Simulation summary

We ran r2SCAN+U on BaCuCrF7 in C2 and found that its hole mass (along c) is 11 m_e. We ran r2SCAN on BaLiNaGeS<sub>4</sub> in I-4 and found that its hole mass (in the ab plane) is 1.4 m_e and its hole mass (along c) is 2.0 m_e. We ran r2SCAN+rVV10 on Na<sub>4</sub>KBr<sub>5</sub> in C2/m and found that its hole mass (along b) is 2.6 m_e, its hole mass (at 6° from the normal to the ab plane) is 2.9 m_e and its hole mass (at 6° from a) is 3.0 m_e. We ran r2SCAN+rVV10 on Nb3SeI3Br4 in P3m1 and found that its hole mass (in the ab plane) is 7.2 m_e and its hole mass (along c) is 7.9 m_e. We ran r2SCAN+rVV10 on C<sub>6</sub>H<sub>11</sub>NO<sub>3</sub> in P2<sub>1</sub> and found that its hole mass (along b) is 22 m_e, its hole mass (at 6° from the normal to the bc plane) is 25 m_e and its hole mass (at 6° from c) is 38 m_e. When ZnAgGdP<sub>2</sub> in P3m1 is calculated with r2SCAN, the hole mass (in the ab plane) is 0.27 m_e and the hole mass (along c) is 0.68 m_e. When Sn<sub>4</sub>In<sub>2</sub>Ir<sub>4</sub>Ba in I-42m is calculated with r2SCAN, the hole mass (in the ab plane) is 0.66 m_e and the hole mass (along c) is 0.56 m_e. We ran r2SCAN on ZnCaCl<sub>4</sub> in I4<sub>1</sub>/a and found that its hole mass (in the ab plane) is 2.9 m_e and its hole mass (along c) is 19 m_e. We ran r2SCAN+rVV10 on RhBa<sub>6</sub>N<sub>2</sub>Cl<sub>3</sub> in C2/m and found that its hole mass (at 9° from [10−1]) is 1.4 m_e, its hole mass (at 3° from [101]) is 4.4 m_e and its hole mass (along b) is 5.9 m_e. When C<sub>16</sub>H<sub>17</sub>NO in P2<sub>1</sub> is calculated with r2SCAN+rVV10, the hole mass (along b) is 2.3 m_e, the hole mass (at 7° from [10−1]) is 5.0 m_e and the hole mass (along [101]) is 13 m_e. When Cs<sub>3</sub>SrAg<sub>2</sub>S<sub>7</sub>C<sub>7</sub>N<sub>7</sub> in I-42m is calculated with r2SCAN, the hole mass (in the ab plane) is 4.3 m_e. We ran r2SCAN+rVV10 on GaIn<sub>2</sub>I<sub>3</sub> in Immm and found that its hole mass (along a) is 0.23 m_e, its hole mass (along b) is 0.25 m_e and its hole mass (along c) is 0.30 m_e.